First-principles data

[AM05] CrN (space group I4/mmm), oxygen replacing nitrogen (O_N), 1 of 16 replaced (remark: doubtful): DOS near EF (about ±0.4 eV) = 0.693 states/eV per atom, electron spin polarization in an energy window around EF = 0.77 %
[DFT-PBEsol] Hf2Ti2C3N (space group R3m): DOS near EF (about ±0.4 eV) = 0.195 states/eV per atom
[SCAN] InGaNAs (space group R3m), C substituting for N, 25% C: DOS near EF (about ±0.4 eV) = 0.214 states/eV per atom
[DFT (LDA)] Ta2VN3 (space group P-6), niobium replacing tantalum (Nb_Ta) (6-fold site), 16.7% Nb-doped, under -2.25% (0001) epitaxial strain (remark: doubtful): DOS near EF (about ±0.4 eV) = 0.194 states/eV per atom
[revPBE] VWN2 (space group Pmm2), titanium replacing vanadium (Ti_V), 1 of 8 replaced: DOS near EF (about ±0.4 eV) = 0.412 states/eV per atom
[TPSS] CaMg4Hf (space group P-6m2): DOS near EF (about ±0.4 eV) = 0.954 states/eV per atom
[optB88-vdW] NbMoS4 (space group P-6m2), Sb substituting for Nb, under +3% of biaxial strain in the (0001) plane, 1 in 4: DOS near EF (about ±0.4 eV) = 0.238 states/eV per atom
[DFT-PBE] NaIn2 (space group P6/mmm), neutral missing sodium atom (V_Na), 36-atom simulation cell: DOS near EF (about ±0.4 eV) = 0.422 states/eV per atom
[GFN1-xTB (tight binding)] Si4Ge3C (space group P-43m), neutral carbon self-interstitial (C_i), 32-atom simulation cell: DOS near EF (about ±0.4 eV) = 0.320 states/eV per atom
[PBE+D3] Au2ZnSiO4 (space group P-3m1), neutral missing zinc atom (V_Zn), 32-atom simulation cell (remark: doubtful): DOS near EF (about ±0.4 eV) = 0.657 states/eV per atom
[DFT-PBEsol] TaWCN (space group Pmm2), B substituting for C, 1 in 8: DOS near EF (about ±0.4 eV) = 0.167 states/eV per atom
[DFT (LDA)] NbSnS4 (space group P2/m): DOS near EF (about ±0.4 eV) = 0.359 states/eV per atom
[DFT-PBEsol] ZrTiInC (space group P-6m2), neutral In vacancy (next to 6 In and 6 Zr), 32-atom cell: DOS near EF (about ±0.4 eV) = 0.452 states/eV per atom
[DFT (LDA)] WHf2MoSe8 (space group Pmm2): DOS near EF (about ±0.4 eV) = 0.553 states/eV per atom
[AM05] NiSb2 (space group Pnnm): DOS near EF (about ±0.4 eV) = 0.442 states/eV per atom
[DFT-PBEsol] Nb3Ir (space group Pm-3n), neutral Ir vacancy, 32-atom cell: DOS near EF (about ±0.4 eV) = 0.863 states/eV per atom